PBE predicts that Hg2S2SeZn in No. 156 (under uniaxial strain of -2% in the [1-100] direction) has an energy relative to the unstrained cell of 1.379 meV/atom and a uniaxial stress, positive in tension of -0.884 GPa.
PET-OMat-S (machine-learned potential) predicts that a freestanding sheet of LaTbTe6 (ε_biax = -0.8% in plane) has an energy relative to the unstrained cell of 1.814 meV/atom and a mean in-plane stress, positive in tension of -1.553 N/m.
MACE-MPA-0 (machine-learned potential) gives GdLaO2S in No. 156 ([11-20] axis strained by +3%, remaining dimensions unchanged) an energy relative to the unstrained cell of 8.238 meV/atom and a uniaxial stress, positive in tension of 4.588 GPa.
r2SCAN+rVV10 gives KLaTe2 in No. 166 (under uniaxial strain of -3% in the [1-100] direction) an energy relative to the unstrained cell of 4.570 meV/atom and a uniaxial stress, positive in tension of -1.222 GPa.
MACE-MPA-0 (machine-learned potential) predicts that zirconia in No. 137 ([110] axis strained by +3%, remaining dimensions unchanged) has an energy relative to the unstrained cell of 13.35 meV/atom and a uniaxial stress, positive in tension of 11.89 GPa.
rigid-ion Morse (force field) predicts that BaO9Sn3Sr2 in No. 123 ((001) in-plane biaxial strain of +3%) has an energy relative to the unstrained cell of 21.63 meV/atom and a mean in-plane stress, positive in tension of 7.947 GPa.
EAM (force field) predicts that Cu2TaZr in No. 99 (biaxially strained by +3% in the (001) plane, cell otherwise fixed) has an energy relative to the unstrained cell of 23.15 meV/atom and a mean in-plane stress, positive in tension of 7.661 GPa.
PBEsol predicts that ordered GeS0.2Te0.8 in No. 8 ((001) in-plane biaxial strain of +2.4%) has an energy relative to the unstrained cell of 5.945 meV/atom and a mean in-plane stress, positive in tension of 1.640 GPa.
SevenNet-l3i5 (machine-learned potential) predicts that ordered PbHf0.5Ti0.5O3 in No. 25 ([010] axis strained by +2%, remaining dimensions unchanged) has an energy relative to the unstrained cell of 3.967 meV/atom and a uniaxial stress, positive in tension of 4.432 GPa.
PBE+D3(BJ) gives AsClTi in No. 156 ((0001) in-plane biaxial strain of +0.5%) an energy relative to the unstrained cell of 0.263 meV/atom and a mean in-plane stress, positive in tension of 0.610 GPa.
PET-OMat-S (machine-learned potential) predicts that Ag6Au5In3 in No. 156 ((0001) in-plane biaxial strain of -1.5%) has an energy relative to the unstrained cell of 2.235 meV/atom and a mean in-plane stress, positive in tension of -1.387 GPa.
MACE-MPA-0 (machine-learned potential) gives Ti7NiSi8 in Cm (+0.8% biaxial strain in the (100) plane) an energy relative to the unstrained cell of 1.306 meV/atom and a mean in-plane stress, positive in tension of 1.801 GPa.
PBE gives pyrochlore lanthanum dititanate in No. 227 (under uniaxial strain of +1.5% in the [110] direction) an energy relative to the unstrained cell of 1.882 meV/atom and a uniaxial stress, positive in tension of 3.203 GPa.
MACE-MPA-0 (machine-learned potential) predicts that ordered SnGe1.5Si0.5N4 in No. 12 ([100] axis strained by +1.6%, remaining dimensions unchanged) has an energy relative to the unstrained cell of 3.102 meV/atom and a uniaxial stress, positive in tension of 5.582 GPa.
EAM (force field) predicts that Fe7Ni in No. 12 ((001) in-plane biaxial strain of +1%) has an energy relative to the unstrained cell of 3.008 meV/atom and a mean in-plane stress, positive in tension of 4.123 GPa.
PBEsol predicts that CdPbSSe in No. 160 ((0001) in-plane biaxial strain of -0.8%) has an energy relative to the unstrained cell of 0.971 meV/atom and a mean in-plane stress, positive in tension of -0.747 GPa.